Calculated properties

We ran PBEsol on the neutral Pb self-interstitial (Pb_i) in SrCa6Pb (space group P4/mmm) (supercell of 32 atoms) and found that its largest shift of a host atom is 0.972 Å.
When the neutral Te self-interstitial (Te_i) in TeSe5 (space group P1) (supercell of 30 atoms) is calculated with PBEsol, the largest shift of a host atom is 2.605 Å.
When neutral interstitial H (H_i) in ordered Mg0.25Zn0.75Te (space group P-43m) (supercell of 32 atoms) is calculated with PBE, the largest shift of a host atom is 0.582 Å.
We ran PBEsol on the neutral Se self-interstitial (Se_i) in marcasite-type copper diselenide (supercell of 24 atoms) and found that its largest shift of a host atom is 0.711 Å.
We ran PBE+D3(BJ) on neutral interstitial F (F_i) in indium monosulfide (space group R3m) (supercell of 28 atoms) and found that its largest shift of a host atom is 0.041 Å.
We ran LDA on neutral interstitial H (H_i) in ordered Ga0.25Al0.75N (space group P-43m) (supercell of 32 atoms) and found that its largest shift of a host atom is 0.209 Å.
We ran PBE on a neutral Cu interstitial in Ba2ZrSnO6 (space group I4/m) (30-atom cell) and found that its largest shift of a host atom is 0.997 Å.
We ran PBE on neutral interstitial H (H_i) in rock-salt cadmium oxide (supercell of 32 atoms) and found that its largest shift of a host atom is 0.198 Å.
When a neutral N interstitial in WMo7N8 (space group Pmm2) (32-atom cell) is calculated with r²SCAN, the largest shift of a host atom is 0.813 Å.
We ran PBEsol on neutral interstitial H (H_i) in Al2NP (space group R3m) (supercell of 28 atoms) and found that its largest shift of a host atom is 0.942 Å.
We ran PBEsol on the neutral O self-interstitial (O_i) in cadmium stannate (space group Pbam) (supercell of 28 atoms) and found that its largest shift of a host atom is 0.711 Å.
We ran PBEsol on the neutral C self-interstitial (C_i) in ordered Sn0.2Si0.8C (space group P3m1) (supercell of 30 atoms) and found that its largest shift of a host atom is 0.615 Å.
We ran r²SCAN on a neutral O interstitial in Zr4Ru2N (space group Fd-3m) (28-atom cell) and found that its largest shift of a host atom is 0.045 Å.
We ran r²SCAN on a neutral O vacancy defect (VO) (3-fold site) in bismuth antimonate (space group Cmmm) (supercell of 24 atoms) and found that its largest shift of a host atom is 0.181 Å.
When a neutral C interstitial in W (space group Im-3m) (32-atom cell) is calculated with PBE, the largest shift of a host atom is 0.354 Å.
We ran PBE on neutral interstitial C (C_i) in dimolybdenum nitride (space group P63/mmc) (supercell of 24 atoms) and found that its largest shift of a host atom is 0.056 Å.
When a neutral H interstitial in In (space group R-3m) (27-atom cell) is calculated with r²SCAN, the largest shift of a host atom is 0.452 Å.
We ran PBE on a neutral Li interstitial in MgH4O2Cl2 (space group C2/m) (36-atom cell) and found that its largest shift of a host atom is 1.167 Å.
We ran r²SCAN on a neutral O interstitial in LaAlO3 (space group I4/mcm) (40-atom cell) and found that its largest shift of a host atom is 0.702 Å.
We ran PBEsol on the neutral F self-interstitial (F_i) in PbFCl (space group Pmmn) (biaxial ε∥ = -2% on (100), 24 atoms/cell) and found that its largest shift of a host atom is 0.300 Å.
We ran PBEsol on a neutral Li interstitial in rock-salt PbTe (space group Fm-3m) (32-atom cell) and found that its largest shift of a host atom is 0.269 Å.
We ran PBEsol on neutral interstitial Li (Li_i) in ordered Sn0.5Ge0.5O2 (space group Cmmm) (supercell of 24 atoms) and found that its largest shift of a host atom is 0.204 Å.
We ran PBEsol on neutral interstitial O (O_i) in ZB indium phosphide (supercell of 32 atoms) and found that its largest shift of a host atom is 0.526 Å.
When neutral interstitial H (H_i) in In2AlN3 (space group Cmc21) (supercell of 24 atoms) is calculated with PBE, the largest shift of a host atom is 0.202 Å.
We ran PBE on a neutral Cs interstitial in CsGaS2-mC16 (space group C2/c) (32-atom cell) and found that its largest shift of a host atom is 1.575 Å.
We ran PBEsol on neutral interstitial O (O_i) in copper germanide (space group P-6m2) (supercell of 36 atoms) and found that its largest shift of a host atom is 0.240 Å.
When neutral interstitial H (H_i) in SnGe2 (space group P3m1) (supercell of 24 atoms) is calculated with r²SCAN, the largest shift of a host atom is 0.516 Å.
When the neutral N self-interstitial (N_i) in InGa4AlN6 (space group Cm) (supercell of 36 atoms) is calculated with PBEsol, the largest shift of a host atom is 0.741 Å.
We ran PBEsol on the neutral N self-interstitial (N_i) in YSc2N3 (space group P-3m1) (supercell of 24 atoms) and found that its largest shift of a host atom is 0.584 Å.
We ran LDA on neutral interstitial H (H_i) in ordered Al0.5Ga0.5N (space group P3m1) (supercell of 36 atoms) and found that its largest shift of a host atom is 0.509 Å.
We ran PBEsol on a neutral H interstitial in rock-salt HfN (space group Fm-3m) (32-atom cell) and found that its largest shift of a host atom is 0.129 Å.
We ran rev-vdW-DF2 on the neutral N self-interstitial (N_i) in boron nitride (space group P-6m2) (supercell of 36 atoms) and found that its largest shift of a host atom is 0.758 Å.